Relaxed structures from a DFT study of Si on Al's site near the interface of amorphous Al2O3 on amorphous SiO2

They can include metastable forms and reference structures, such as a clean host or a free molecule. Learned potentials proposed many of the starting structures, and made any amorphous part.

A periodic cell (Al103O296Si71, charge +2, net moment 1 μB), relaxed in HSE06:
470
Lattice="11 11 0 -11 11 0 0 0 24.3453" pbc="T T T"
Al -9.112 9.179 0.032
Al 5.397 12.072 0.035
Al 2.492 2.853 0.065
Al -5.577 12.088 0.097
Al 2.485 13.886 0.057
Si -3.994 7.479 0.245
O 3.928 8.945 0.242
O 0.945 13.044 0.217
O 0.925 2.069 0.292
O 3.051 6.121 0.321
Si 7.04 7.497 0.296
O -7.166 9.027 0.268
Si -2.242 5.223 0.377
O -6.878 13.208 0.444
O 4.125 13.225 0.415
Si -2.174 16.276 0.433
O 3.043 17.138 0.397
O 2.181 10.641 0.631
Al -5.056 15.866 0.612
Al 5.872 15.89 0.612
Al -0.523 2.915 0.849
O -8.764 10.801 0.825
Al -0.477 13.948 0.796
Al 0.489 11.422 0.857
O -3.461 4.42 1.139
Al -1.167 7.805 1.126
Al -10.475 11.498 1.091
O -5.011 6.601 1.212
O 5.988 6.596 1.21
O -2.938 8.352 1.179
O -1.291 12.451 1.225
O -3.395 15.434 1.17
Al -1.159 18.838 1.23
O 8.062 8.36 1.268
O -1.262 1.408 1.366
O 1.79 8.167 1.535
Al 3.687 10.255 1.519
O -1.55 6.094 1.594
Al -7.281 10.245 1.613
O 1.748 19.263 1.6
O 2.588 3.523 1.745
O 5.117 11.275 1.665
O 2.565 14.525 1.736
O -1.522 17.133 1.68
Al 2.378 6.517 1.843
O -5.879 11.343 1.775
Al 2.342 17.587 1.896
Al -6.838 13.905 2.14
Al 4.138 13.929 2.12
O -5.593 15.091 2.095
O 5.358 15.146 2.108
O -0.126 14.616 2.388
O -0.153 3.594 2.453
Al -2.407 12.288 2.546
O -0.518 8.517 2.551
O 0.504 10.907 2.592
Al 8.514 12.233 2.594
O -0.528 19.638 2.616
O 1.149 5.619 2.74
O -3.414 10.833 2.728
O 7.457 10.847 2.734
Al -3.541 9.08 2.784
Al 1.199 9.26 2.837
O -10.458 11.057 2.837
O 1.179 16.626 2.827
Al -0.741 5.237 2.909
Al 5.389 6.831 2.939
Al -5.629 6.882 2.932
O -5.171 8.546 2.94
Al 7.415 9.103 2.854
Al 1.206 20.361 2.948
Al -3.939 4.164 2.962
O 5.821 8.487 3.033
O -3.889 13.267 3.041
O 7.091 13.299 3.004
Al -3.89 15.152 2.997
Al -0.696 16.221 2.966
Al 1.515 3.841 3.065
O 3.033 9.961 3.119
Al 1.512 14.765 3.125
O 3.618 6.574 3.195
O -7.95 9.982 3.206
Al -4.911 11.785 3.214
Al 5.908 11.899 3.189
O 3.614 17.639 3.233
O 4.397 13.003 3.6
O -2.312 4.448 3.687
O -6.79 13.143 3.748
O -2.269 15.445 3.688
O -4.683 5.684 3.92
O 1.616 13.075 3.904
O -4.691 16.639 3.93
Al 0.301 11.947 3.991
O -1.428 12.403 4.004
O 1.568 2.221 4.087
O -2.611 8.37 4.067
O 8.401 8.43 4.126
O 9.378 12.291 4.121
Al 0.167 1.104 4.275
O -0.814 6.265 4.305
Al -0.805 8.005 4.297
O -0.813 17.294 4.338
Al -0.797 19.022 4.326
O 2.704 4.186 4.388
O 2.743 15.153 4.383
O 0.974 8.568 4.466
O 0.971 19.582 4.528
Al 3.847 10.348 4.622
Al -7.143 10.425 4.68
O -5.442 10.932 4.67
O 5.554 10.9 4.656
Al 3.049 5.863 4.769
Al 3.013 16.83 4.768
Al 3.112 13.399 4.94
Si -7.959 13.487 4.919
Al -1.925 5.234 5.297
Al -1.865 16.205 5.344
O -0.149 14.304 5.448
O 0.24 10.915 5.478
O -8.062 11.707 5.548
Al -1.618 13.386 5.465
O 3.562 8.86 5.568
O -7.455 8.952 5.627
O -10.747 10.876 5.606
O 2.975 11.57 5.563
Al 8.873 13.121 5.592
O -0.284 2.573 5.75
Al -4.822 5.989 5.732
O 4.391 5.765 5.832
Al -3.101 8.242 5.783
Al 7.901 8.211 5.819
O 4.376 16.768 5.837
Al -4.791 16.977 5.756
Al 1.87 8.37 5.934
O -3.01 17.402 5.999
Al 1.882 19.383 5.98
O -2.995 6.412 6.055
O 1.974 6.621 6.088
O -4.899 7.772 6.106
O -1.165 8.32 6.147
O -3.015 10.056 6.075
Al 6.584 11.024 6.132
O -2.642 14.678 6.064
O -2.534 3.731 6.17
O 6.116 7.785 6.179
O 8.044 10.038 6.159
Al -4.472 11.064 6.237
O 2.008 17.651 6.151
O -1.126 19.344 6.222
O 7.09 12.703 6.261
Al -1.301 10.438 6.446
O -7.576 14.006 6.464
O -0.659 5.35 6.625
Al 9.796 10.236 6.555
Al 1.603 11.176 6.584
O -4.432 12.699 6.601
O 3.523 13.979 6.632
Al -9.356 11.177 6.65
O -0.696 16.489 6.726
Al 4.746 8.64 6.84
O -1.529 12.229 6.769
Al -6.265 8.576 6.857
O 9.567 12.159 6.913
O 6.063 15.575 6.928
Al -0.018 14.933 7.044
O -4.932 15.609 6.986
Al -0.177 3.745 7.089
Al 4.315 4.535 7.217
O 5.618 10.127 7.235
Al -3.902 14.202 7.156
Al 7.122 14.252 7.173
O 1.703 9.527 7.326
O -5.381 10.024 7.257
Al 4.305 15.559 7.252
O -9.279 9.541 7.391
Al -1.23 6.809 7.548
O 1.444 4.126 7.628
Al 1.738 5.856 7.744
O 1.27 12.47 7.699
O 1.562 15.249 7.672
Al -1.168 17.881 7.668
O 1.325 1.404 7.833
Al 1.847 16.962 7.861
O -0.87 10.458 8.176
Al 2.522 13.814 8.243
Al 2.493 2.8 8.307
O 3.42 5.724 8.328
O 10.132 10.437 8.303
Al -0.493 12.309 8.341
O 0.401 6.873 8.409
O -0.882 14.108 8.375
O 3.546 16.844 8.363
Al -0.4 1.239 8.528
O -0.92 3.009 8.517
O -2.224 8.059 8.493
O -6.98 8.736 8.5
O 4.023 8.795 8.469
O 0.468 17.965 8.485
O -2.231 19.115 8.539
O -2.297 5.617 8.731
O -2.29 16.689 8.73
O -6.748 14.395 8.765
O -3.671 14.323 8.946
O 4.267 14.538 8.908
Al 2.442 9.405 8.988
Al -5.269 9.567 8.999
Al 5.718 9.628 8.987
O 7.296 14.264 8.951
Al -8.524 9.393 9.052
Al -2.044 9.662 9.214
Al 8.926 9.672 9.335
O -3.66 10.339 9.318
Al -2.038 15.039 9.344
Al -2.064 3.994 9.436
Al -3.234 6.959 9.415
O 7.327 10.377 9.353
Al -3.272 17.982 9.383
O -4.762 7.874 9.612
O 6.208 7.904 9.572
O -5.928 11.053 9.735
O 5.073 11.136 9.71
Al -5.253 14.592 9.773
O 2.439 10.881 9.929
O 1.924 13.738 9.93
Al 5.763 14.612 9.865
O 1.899 2.734 9.992
O -8.535 10.863 10.011
O 1.684 5.442 10.209
Al 3.596 5.378 10.166
Al 0.636 6.876 10.193
O 1.863 8.21 10.234
O -0.164 12.019 10.162
Al 3.689 16.366 10.168
O 1.756 16.464 10.183
O -0.115 0.961 10.307
O -5.524 16.24 10.305
Al 0.681 17.887 10.271
O 1.908 19.216 10.317
O 5.58 16.261 10.397
Al -4.323 11.599 10.515
Al 6.677 11.634 10.552
O -1.456 9.845 10.817
Al 1.577 12.245 10.803
O 9.489 9.855 10.943
Al -9.366 12.235 10.905
O -2.704 12.194 10.895
O 8.317 12.219 10.919
O -1.205 15.152 10.868
O -1.239 4.138 10.955
O -3.227 6.691 11.143
O 3.958 6.902 11.065
Al 4.018 10.845 11.091
O -5.113 13.379 11.067
O 5.928 13.388 11.133
O -3.275 17.676 11.102
O 4.011 17.886 11.135
O -0.738 18.236 11.137
Al 5.81 6.94 11.155
Al -5.133 6.953 11.231
O -0.718 7.23 11.154
Al -6.944 10.817 11.152
Si -1.343 11.392 11.189
Al 1.465 3.955 11.328
Si 9.647 11.397 11.305
Al 1.504 14.952 11.275
Si 2.88 8.002 11.578
Si 2.931 18.986 11.646
O 3.288 4.168 11.67
O 3.322 15.149 11.671
O 3.638 9.337 11.826
O -7.323 9.325 11.924
O 5.788 10.901 11.943
O -5.187 10.914 11.96
O -7.886 11.989 12.1
O 3.069 11.981 12.051
O -3.414 14.957 12.143
Si -1.995 18.033 12.113
Si -1.957 7.062 12.155
O 0.927 13.362 12.175
O 0.94 2.353 12.259
O -3.404 3.951 12.294
Si -1.839 15.263 12.355
Si -1.83 4.285 12.46
Si -4.575 13.959 12.549
Si 6.433 13.934 12.641
O 0.902 15.943 12.606
O 0.886 4.938 12.665
O 1.952 7.374 12.71
O 5.952 7.752 12.699
O -0.81 11.604 12.697
O -4.977 7.763 12.784
O 10.142 11.641 12.815
O 1.968 18.357 12.752
O -1.764 16.723 13.017
O -1.747 5.759 13.078
O -2.432 8.242 13.142
O -2.486 19.209 13.091
Si 3.712 4.055 13.265
Si -0.227 12.996 13.3
O 5.3 14.843 13.341
O -5.684 14.893 13.265
Si 3.699 15.017 13.274
Si -0.212 2.017 13.394
O -1.302 14.166 13.373
O -1.259 3.21 13.484
Si 6.06 11.206 13.512
Si -4.893 11.256 13.518
O 6.842 12.644 13.527
O -4.145 12.708 13.481
Si 1.642 6.005 13.57
Si 1.643 16.968 13.571
Si 7.015 8.355 13.739
Si -7.736 12.132 13.738
Si 3.214 12.099 13.689
Si -3.924 8.411 13.812
O 3.095 5.354 14.009
O -7.857 13.722 14.009
O 3.095 13.684 13.984
O 3.083 16.309 14.025
O -4.094 10.021 14.123
O 6.835 9.951 14.106
O -6.324 11.522 14.213
O 4.621 11.484 14.178
O 2.099 11.209 14.422
O -8.85 11.236 14.464
O 0.718 6.476 14.777
O 0.152 12.762 14.839
O 0.713 17.401 14.786
O 0.192 1.763 14.923
O 6.949 7.589 15.153
O -3.999 7.735 15.276
Si -9.931 11.603 15.617
Si 1.057 11.656 15.584
O 0.22 10.419 16.141
O 0.211 21.335 16.065
Si 0.037 6.514 16.224
Si 0.028 17.484 16.226
O -1.177 5.449 16.393
O -1.142 16.382 16.428
O -0.534 7.994 16.535
O -0.611 18.949 16.471
Si 6.861 7.747 16.751
O 1.876 12.341 16.773
Si -4.132 7.819 16.883
O -9.17 12.18 16.891
O 7.118 9.341 17.087
O 5.429 7.187 17.238
Si -0.31 20.338 17.228
O 1.198 6.164 17.27
O -5.591 7.283 17.327
O -3.861 9.383 17.348
Si -0.233 9.381 17.294
O 1.174 17.223 17.314
O -3.189 6.681 17.538
O 8.111 12.15 17.535
O -3.164 17.675 17.457
O -2.798 12.138 17.597
O 1.722 3.621 17.723
Si -2.14 5.477 17.706
Si -2.144 16.463 17.705
O 1.69 14.691 17.843
O -2.791 3.968 17.893
O 3.217 8.169 17.88
Si 7.909 10.521 17.913
O -2.791 14.961 17.881
O -7.802 8.31 17.959
O 9.411 9.959 17.974
O -1.499 9.941 18.1
Si -2.979 10.551 18.103
Si 1.923 2.104 18.187
Si 1.902 13.137 18.158
Si 1.914 5.131 18.252
O 3.477 5.551 18.259
Si 4.25 6.986 18.285
Si 1.869 16.213 18.343
O 3.425 16.668 18.347
Si -6.79 7.102 18.363
O 0.868 9.183 18.443
O 0.739 20.108 18.418
Si 8.089 13.471 18.546
Si -2.944 13.487 18.553
O -1.21 5.993 18.938
O -7.615 12.917 18.853
O 3.334 12.938 18.883
Si -8.795 8.992 19.026
Si 2.351 8.965 18.972
O -1.294 16.987 18.986
O 0.807 12.456 19.174
O -4.417 13.262 19.214
O 0.863 1.577 19.32
O 3.047 10.376 19.252
O 7.083 10.601 19.303
O -8.293 10.453 19.423
O 6.723 13.231 19.41
O -3.624 10.76 19.588
O -1.736 2.401 19.685
O 1.171 5.184 19.698
O 4.733 7.162 19.839
O -1.886 13.439 19.809
O 1.095 16.291 19.773
O -6.323 7.274 19.919
Si 3.442 11.746 19.974
Si -7.563 11.759 19.984
Si -0.28 5.69 20.223
Si 6.471 11.816 20.176
Si -4.574 11.949 20.164
O 2.375 8.067 20.322
O -6.06 11.386 20.278
Si -0.378 16.736 20.292
O 2.255 19.05 20.344
O 4.923 11.656 20.513
Si 0.834 12.297 20.803
Si 0.954 1.358 20.935
O -1.194 4.655 21.041
Si -1.359 3.085 21.113
Si 3.7 7.486 21.054
Si -7.398 7.563 21.109
O -1.265 15.678 21.13
O 2.393 12.045 21.194
Si -1.306 14.093 21.182
O 0.01 6.819 21.308
O -8.446 12.295 21.266
O -0.175 17.916 21.349
O 0.236 13.657 21.409
O -0.081 11.147 21.458
O 0.084 2.532 21.609
O -10.682 11.031 21.607
O 7.165 11.691 21.609
O -4.255 12.398 21.659
O 3.403 6.225 21.995
O 4.347 8.666 21.956
O -6.804 8.79 21.983
O -1.126 8.917 22.099
O 3.347 17.3 22.054
O -2.516 2.826 22.211
O -1.139 20.064 22.294
Si -0.011 7.823 22.541
O -2.163 13.637 22.473
Si -0.942 10.417 22.62
Si -0.066 18.865 22.62
O 1.463 8.42 22.841
Si 10.345 10.503 22.783
Si 7.909 12.441 22.797
Si -3.194 12.458 22.844
O -2.386 11.07 22.878
O 1.431 19.413 22.914
O 2.551 4.02 23.188
O 9.171 11.51 23.168
O 2.511 15.075 23.201
Si 3.499 5.311 23.324
Si -6.143 9.273 23.336
Si 4.939 9.252 23.3
O 5.037 10.825 23.287
O -5.873 10.828 23.352
Si 3.448 16.369 23.367
O -5.95 15.849 23.535
O 5.004 15.889 23.526
O -4.78 8.419 23.605
O 6.333 8.491 23.642
O -3.118 6.306 23.854
O -3.092 17.327 23.905
O -0.515 7.282 23.985
O -0.223 10.313 24.078
O 6.97 12.698 24.081
O -0.562 18.315 24.061
O -1.191 4.162 24.218
O -4 12.739 24.22
O -1.1 15.273 24.227
Al 2.097 8.963 24.304
O 0.076 21.24 24.258

A periodic cell (Al103O296Si71, charge +1), relaxed in HSE06:
470
Lattice="11 11 0 -11 11 0 0 0 24.3453" pbc="T T T"
Al 5.319 12.064 0.02
Al -5.592 12.068 0.095
O -7.378 12.232 0.091
Al 2.463 13.976 0.068
Al 2.119 19.821 0.132
Al 2.479 2.554 0.156
O 3.838 8.934 0.243
O -7.143 9.34 0.2
Si -4.028 7.408 0.291
Si 7.022 7.465 0.274
O 0.942 13.105 0.268
O 0.837 1.942 0.351
O 3.062 6.012 0.399
O 4.063 13.241 0.418
Si -2.115 16.333 0.438
O 3.086 17.277 0.369
Si -2.204 5.211 0.45
O 2.135 10.66 0.634
Al -4.994 15.767 0.621
Al 5.932 15.835 0.638
Al -0.496 13.987 0.848
Al -0.519 2.889 0.911
O -9.261 10.409 0.942
Al 0.469 11.479 0.894
Al 0.183 0.39 1.081
Al -1.146 18.975 1.136
O -3.415 4.373 1.191
O 5.997 6.533 1.192
Al -1.257 7.823 1.18
O -3.058 8.352 1.242
O 8.038 8.368 1.207
O -3.319 15.472 1.215
O -1.434 1.465 1.34
O -4.986 6.553 1.324
Al -7.524 10.82 1.342
O -1.32 12.502 1.271
O 1.682 8.156 1.5
Al 3.636 10.243 1.515
O 5.048 11.273 1.643
O -1.441 17.224 1.648
O -1.541 6.1 1.666
O 2.58 14.641 1.746
O 1.793 19.068 1.692
O 2.771 3.154 1.849
Al 2.354 6.546 1.848
O -5.88 11.56 1.826
Al 2.395 17.462 1.957
Al 4.121 13.94 2.128
O -5.534 15.022 2.122
O 5.366 15.143 2.135
O -0.124 14.665 2.417
O -0.073 3.481 2.542
O -0.509 19.805 2.51
O -0.601 8.578 2.567
O 0.474 10.928 2.606
Al 8.457 12.225 2.648
Al -2.422 12.282 2.602
O 1.187 5.518 2.694
O 7.393 10.849 2.679
O -3.474 10.869 2.723
Al -3.616 9.14 2.85
Al 7.422 9.115 2.803
Al 1.148 9.278 2.821
Al 1.291 20.52 2.776
Al -0.672 5.172 2.929
Al 5.406 6.87 2.89
O 5.821 8.517 2.946
O -10.484 11.252 2.881
O 1.232 16.589 2.944
Al -3.911 4.104 3.005
Al -5.6 6.724 3.005
O -7.83 10.072 2.973
O 7.039 13.284 3.031
Al -6.895 14.439 2.957
Al -3.805 15.188 3.015
Al -0.646 16.314 2.965
Al 1.611 3.729 3.096
O 2.982 9.935 3.103
O -3.821 13.331 3.134
O 3.628 6.72 3.154
O -5.302 8.497 3.166
Al 5.867 11.875 3.168
Al 1.508 14.738 3.169
Al -5.017 11.983 3.31
O 3.669 17.535 3.267
O 4.373 12.986 3.584
O -2.276 4.396 3.705
O -2.213 15.546 3.686
O 1.645 13.037 3.855
O -4.736 16.641 3.917
O -4.616 5.614 3.99
O 8.414 8.422 4.048
Al -6.549 9.548 4.026
Al 0.305 11.952 4.026
O -1.425 12.381 4.043
O 3.052 4.342 4.079
O -2.697 8.324 4.068
O -6.528 13.155 4.133
O 9.303 12.191 4.155
O 1.811 2.252 4.304
O -0.807 6.265 4.274
Al -0.846 8.007 4.291
O -0.778 17.401 4.318
Al -0.749 19.145 4.253
Al 0.149 1.25 4.36
O 0.93 8.587 4.439
O 2.754 15.089 4.426
O 1.04 19.69 4.395
Al 3.825 10.316 4.597
O -5.371 10.775 4.582
O 5.515 10.876 4.62
Al 3.127 5.971 4.722
Al 3.014 16.764 4.796
Al 3.126 13.352 4.953
Si -7.802 13.072 5.243
Al -1.89 5.213 5.279
Al -1.834 16.272 5.321
O -7.315 8.731 5.417
O -0.339 2.698 5.487
O 3.544 8.818 5.522
O 0.24 10.912 5.502
O 2.959 11.535 5.549
Al -1.594 13.364 5.501
O -0.071 14.193 5.47
O -10.813 10.913 5.616
Al 8.926 13.035 5.649
Al -4.791 16.996 5.745
Al -4.792 5.948 5.796
Al -3.095 8.241 5.816
Al 7.94 8.21 5.773
O -7.989 11.594 5.845
O 4.406 16.699 5.829
Al 1.958 19.368 5.812
O 4.378 5.879 5.898
O 1.885 6.591 5.902
Al 1.849 8.356 5.888
O -2.594 14.694 6.033
O -3.013 17.393 5.988
O -2.942 6.39 6.098
O -4.869 7.734 6.138
O 6.131 7.802 6.108
O -1.186 8.336 6.116
O 7.974 10.002 6.088
O -3.011 10.055 6.061
Al 6.564 11.039 6.098
O 2.009 17.635 6.086
O -1.136 19.379 6.15
Al -4.492 11.041 6.17
O 7.009 12.745 6.175
O -2.427 3.705 6.289
Al -1.304 10.43 6.453
O -4.426 12.7 6.45
O -0.61 5.39 6.601
Al 9.704 10.269 6.565
Al 1.615 11.131 6.6
Al -9.423 11.057 6.656
O 3.563 13.922 6.656
O -7.602 14.008 6.664
O -0.649 16.482 6.68
Al -6.26 8.581 6.827
Al 4.759 8.633 6.786
O -1.542 12.214 6.811
O -4.968 15.571 6.911
Al -0.415 3.655 6.951
O 9.331 12.029 7.018
Al 0.027 14.924 7.021
O 6.099 15.549 6.969
Al -3.892 14.19 7.077
O -5.356 10.007 7.225
O 5.566 10.155 7.19
Al 7.144 14.198 7.186
Al 4.28 4.653 7.31
O -9.206 9.41 7.292
O 1.701 9.471 7.306
Al 4.322 15.527 7.259
O 1.222 4.038 7.491
Al 1.429 5.776 7.462
Al -1.328 6.777 7.531
O 1.612 15.239 7.646
O 1.306 12.421 7.718
Al -1.174 17.849 7.681
O 1.14 1.294 7.803
Al 1.862 16.969 7.806
Al 2.14 2.721 8.153
O 3.069 5.703 8.196
O -0.857 10.419 8.177
Al 2.537 13.783 8.246
O 10.157 10.255 8.311
Al -0.459 12.276 8.345
O 3.561 16.861 8.322
O 0.31 6.867 8.363
O 4.039 8.744 8.403
O -0.775 14.083 8.371
Al -0.592 1.117 8.468
O -0.975 2.951 8.493
O -2.289 8.055 8.456
O -6.95 8.733 8.465
O 0.482 17.927 8.486
O -2.353 19.008 8.456
O -2.32 5.593 8.729
O -3.552 14.285 8.845
O -2.148 16.646 8.762
Al 5.733 9.646 8.938
O 4.256 14.575 8.936
Al -8.52 9.333 8.991
Al 2.472 9.308 8.96
Al -5.265 9.592 8.972
O 7.29 14.22 8.966
O -6.546 14.967 9.067
Al -2.068 9.654 9.2
Al 8.861 9.545 9.295
O -3.664 10.376 9.282
O 7.338 10.438 9.262
Al -1.937 14.998 9.322
Al -2.066 3.955 9.43
Al -3.267 6.939 9.403
Al -3.356 17.796 9.41
O -4.76 7.896 9.617
O 6.221 8.029 9.603
O -5.93 11.119 9.656
O 5.06 11.124 9.704
Al -4.937 14.878 9.811
O 1.928 2.7 9.903
O -8.547 10.824 9.925
O 2.429 10.762 9.943
O 1.973 13.663 9.94
Al 5.777 14.598 9.873
Al 3.355 5.172 9.982
Al 0.604 6.818 10.123
O 1.941 8.036 10.149
Al 3.717 16.333 10.119
O -4.625 16.562 10.126
O 1.54 5.331 10.244
O -0.142 11.98 10.161
O 1.8 16.406 10.172
O -0.172 0.896 10.258
Al 0.74 17.845 10.262
O 1.976 19.165 10.28
Al -4.325 11.691 10.431
O 5.627 16.262 10.355
Al 6.673 11.611 10.525
O -1.499 9.846 10.812
Al -9.412 12.183 10.801
O -2.688 12.231 10.831
Al 1.6 12.164 10.803
O -1.209 4.122 10.938
O 4.079 6.599 10.918
O 9.383 9.795 10.924
O 8.294 12.206 10.943
O -1.19 15.118 10.887
O -5 13.537 11.015
O -3.214 6.683 11.128
O -0.696 7.226 11.141
Al 4.038 10.717 11.079
Al -6.953 10.835 11.062
O 5.904 13.368 11.136
O 4.043 17.837 11.113
O -3.034 18.116 11.107
Al -5.124 6.949 11.208
Al 5.958 7.085 11.158
Si -1.358 11.395 11.167
Si 9.604 11.33 11.272
Al 1.563 14.903 11.276
O -0.481 18.339 11.316
Al 1.38 3.898 11.359
Si 3.016 7.758 11.423
O 3.846 9.077 11.584
Si 2.992 18.968 11.61
O 3.22 4.103 11.651
O 3.376 15.104 11.666
O -7.238 9.31 11.812
O 5.801 10.863 11.938
O -5.196 11.014 11.876
O -7.947 11.93 12.049
Si -1.941 7.045 12.133
O 3.046 11.791 12.083
O 0.889 2.298 12.179
O -3.404 3.938 12.235
O 0.966 13.312 12.176
Si -1.827 18.194 12.179
O -3.367 15.031 12.28
Si -1.83 4.26 12.432
Si -1.779 15.321 12.382
O 2.087 7.246 12.618
Si 6.445 13.915 12.625
Si -4.541 14.009 12.553
O 0.972 15.927 12.589
O 0.864 4.861 12.741
O -4.966 7.775 12.746
O -0.859 11.629 12.682
O 6.059 7.712 12.791
O 10.133 11.564 12.778
O 2.095 18.358 12.779
O -1.686 16.794 12.985
O -1.743 5.734 13.054
O -2.407 8.226 13.12
Si 3.686 4.011 13.227
O -5.707 14.907 13.218
Si -0.248 1.954 13.337
Si -0.215 12.992 13.289
Si 3.733 14.977 13.27
O -2.351 19.23 13.313
O -1.296 3.148 13.437
Si -4.894 11.281 13.444
O -1.213 14.225 13.397
O 5.336 14.83 13.359
Si 6.092 11.186 13.501
O 6.853 12.633 13.518
O -4.155 12.733 13.469
Si 1.668 5.96 13.562
Si 1.703 16.962 13.552
Si 3.235 12.024 13.706
Si -7.755 12.079 13.685
Si -3.907 8.433 13.753
Si 7.104 8.361 13.836
O 3.136 13.618 13.942
O 3.095 5.285 14.03
O -4.066 10.049 14.015
O -7.861 13.665 13.963
O 3.113 16.256 14.039
O 6.896 9.971 14.126
O -6.333 11.477 14.143
O 4.65 11.426 14.182
O -8.845 11.204 14.474
O 2.14 11.165 14.503
O 0.746 17.409 14.746
O 0.76 6.533 14.75
O 0.149 12.692 14.823
O 0.178 1.732 14.861
O -4.012 7.782 15.223
O 6.932 7.693 15.297
Si -9.919 11.631 15.612
Si 1.042 11.61 15.607
Si 0.011 6.532 16.17
O 0.231 10.357 16.17
Si 0.07 17.506 16.188
O 0.248 21.384 16.152
O -1.177 5.435 16.339
O -1.133 16.439 16.399
O -0.548 18.977 16.449
O -0.647 7.982 16.462
Si -4.125 7.861 16.824
O -9.17 12.324 16.836
O 1.776 12.316 16.832
Si 6.838 7.794 16.896
O 1.135 6.226 17.272
O -5.58 7.346 17.293
Si -0.291 9.319 17.29
O -3.844 9.424 17.285
O 7.047 9.374 17.347
O 1.232 17.215 17.256
Si -0.288 20.341 17.261
O -3.203 6.689 17.446
O 5.426 7.163 17.376
O -3.139 17.725 17.542
Si -2.17 5.476 17.63
O 8.167 12.14 17.562
O -2.76 12.183 17.596
Si -2.09 16.525 17.709
O 1.51 3.689 17.828
O -2.813 3.968 17.8
O 1.765 14.703 17.784
O -7.83 8.261 17.924
O -2.732 15.019 17.898
O 3.253 8.236 18.025
O 9.423 9.922 18.017
O -1.517 9.957 18.109
Si -2.99 10.592 18.075
Si 7.953 10.553 18.065
Si 1.786 2.156 18.197
Si 1.868 13.159 18.178
Si 1.789 5.202 18.311
O 3.366 5.58 18.308
Si -6.758 7.119 18.337
Si 1.944 16.221 18.284
O 3.503 16.665 18.317
Si 4.213 6.975 18.388
O 0.758 8.944 18.443
Si -2.928 13.538 18.546
Si 8.001 13.504 18.497
O 0.732 20.068 18.469
O -1.311 5.974 18.912
O 3.299 12.867 18.867
O -7.77 13.046 18.92
O -1.166 17.068 18.933
Si -8.768 9.012 18.989
Si 2.216 8.876 19.075
O -4.43 13.318 19.148
O 6.502 13.274 19.11
O 0.72 1.473 19.247
O -8.228 10.497 19.189
O 0.759 12.626 19.262
O 2.635 10.37 19.442
O -3.718 10.796 19.521
O 7.3 10.791 19.546
O 1.196 16.294 19.727
O -1.974 2.485 19.784
O 1.052 5.325 19.759
O -1.911 13.483 19.832
O -6.28 7.336 19.888
Si -7.659 11.79 19.935
O 4.676 7.051 19.957
Si 3.331 11.699 19.984
Si -4.633 12.013 20.102
Si 6.328 11.982 20.091
Si -0.433 5.771 20.247
O 4.856 11.376 20.25
Si -0.262 16.791 20.243
O -6.139 11.515 20.26
O 2.286 7.917 20.382
O 2.339 19.184 20.377
Si 0.796 1.346 20.886
Si 0.81 12.389 20.881
O -1.203 15.768 21.05
O -1.331 4.732 21.098
Si 3.607 7.359 21.144
Si -7.305 7.68 21.105
Si -1.389 3.145 21.156
O -8.623 12.115 21.219
O 2.398 12.2 21.245
Si -1.379 14.205 21.192
O -0.263 6.977 21.279
O 0.027 17.921 21.327
O 0.151 2.718 21.421
O -0.032 11.153 21.484
O -4.285 12.435 21.59
O 6.623 12.505 21.568
O 0.103 13.66 21.57
O -0.058 0.223 21.656
O 4.201 8.595 22.013
O -6.715 8.936 21.953
O 3.329 6.096 22.099
O 3.462 17.426 22.078
O -1.15 19.993 22.105
O -1.314 9.084 22.186
O -2.286 2.734 22.437
O -2.409 13.972 22.409
Si -0.213 7.938 22.55
Si -0.032 18.912 22.575
Si 9.941 10.476 22.699
Si -0.989 10.58 22.668
O 8.481 11.146 22.732
O 1.295 8.455 22.846
Si 7.682 12.537 22.758
Si -3.312 12.702 22.812
O -2.315 11.44 22.947
O 1.424 19.505 22.962
O 2.535 15.182 23.22
Si 4.87 9.206 23.31
Si -6.014 9.324 23.327
O 5.033 10.779 23.272
O 2.605 3.825 23.373
Si 3.488 5.163 23.425
Si 3.509 16.452 23.367
O -5.277 10.703 23.452
O -4.909 8.16 23.593
O 6.248 8.411 23.62
O -5.95 15.723 23.587
O 5.042 15.925 23.568
O -3.139 6.24 23.925
O -3.085 17.312 23.887
O -0.7 7.357 23.986
O -0.576 18.342 23.99
O -0.26 10.397 24.108
O 6.862 12.787 24.125
O -4.213 13.063 24.123
O -1.058 15.305 24.237
O -0.59 21.338 24.245
O -1.086 4.217 24.321
Al 1.992 9.003 24.283
